## Ni1 Pd2 Si6 (Immm)
WC+SOC results
density of states within about 0.2 eV of the Fermi energy: 0.294 states/eV per atom

## Mg2 S3 Se2 Zn3 (R3m)
DFT (r2SCAN) results
remark: doubtful: it includes the strain energy of another functional's geometry
heat of formation: -1.16 eV/atom

## As1 Cd2 I1 (P6̄m2)
DFT (r2SCAN) results
volume: 27.4 Å3/atom

## c-boron nitride, +2% biaxial strain in the (001) plane
DFT-PBE results
static ε_r: 7.2
measured: unstrained BN (cubic, F-43m): static permittivity 7.1 (300 K, IR reflectivity)

## Ge3 N8 Si3 (R3), -2.4% biaxial strain in the (10-10) plane, other dimensions held
DFT-PBEsol results
direction-averaged in-plane stress σ_ip (positive for tension): -14.54 GPa

## Mo3 S7 Se1 V1 (P3m1), -0.5% biaxial strain in the (0001) plane
DFT (LDA) results
density of states within about 0.4 eV of the Fermi energy: 0.225 states/eV per atom
largest single-site spin moment (m_max): 0.003 μB

## cadmium hafnate (CdHfO₃) (C2/m)
DFT-PBE results
calculated smallest valence-to-conduction band gap at the same k-point: 2.724 eV

## SnGe (Pmma), +1.5% shear strain between [100] and [010]
PBE+D3(BJ) results
wavenumber of the lowest-lying optical phonon at the Brillouin zone centre (negative if imaginary): 44.65 cm^-1